Calculated properties

compound & system & method & remark & quadrupole coupling C_Q of ¹⁷O [MHz] & field-gradient asymmetry η \\
\hline
amorphous InGaZnO4 (cooled at 3 K/ps) & O atom (bonded to 3 In and 1 Ga; 3.34 Å from the defect) at interstitial H (charge +1; as a hydroxyl; nearest metals Zn at 2.4 Å, Zn at 2.5 Å, In at 2.6 Å, In at 2.8 Å and Ga at 3.3 Å) & r²SCAN & such values missed their lab check; a learned potential made the glass & 2.91 & 0.66 \\